DFT results

When Be6S5O in P31m (+0.8% biaxial strain in the (0001) plane) is calculated with r2SCAN+D3(BJ), the total (electronic + ionic) dielectric constant is 7.7.